Calculated properties

* Zn2Ni2NbTi [P-3m1, trigonal], P = 5 GPa: r2SCAN (remark: without LO-TO splitting) highest optical phonon frequency at Γ 333 cm^-1
* ordered CuGa0.5Al1.5 [P-4m2, tetragonal]: HSE06 lowest q = 0 optical phonon frequency ν_opt (minus sign if imaginary) 130.7 cm^-1
* ordered Mg0.5Hg0.5S [Pmc21, orthorhombic]: SOGGA11 mean electronic dielectric constant ε∞ 5.189, long-wavelength refractive index n∞ averaged over polarisation directions 2.278
* α-Ca: WC average DOS within approximately ±0.2 eV of the Fermi level 1.283 states/eV per atom, average electron speed at the Fermi level 3.768 10⁵ m/s, direction-averaged Drude plasma frequency 4.319 eV, bulk resistivity × MFP, directional mean 11.85 10⁻¹⁶ Ω m²
* HfVS4 [P-6m2, hexagonal]: rVV10 net spin moment 0.15 μB/atom
* Sc3Te2Se [P-3m1, trigonal], -3% uniaxial deformation along [0001]: HSE06 mean atomic volume 23.2 Å^3/atom
* VNb7 [I4/mmm, tetragonal]: rev-vdW-DF2 average DOS within approximately ±0.2 eV of the Fermi level 1.550 states/eV per atom
* Hf2Zr2O [P4/mmm]: MACE-MPA-0 (machine-learned potential) (remark: without LO-TO splitting) highest optical phonon frequency at Γ 397 cm^-1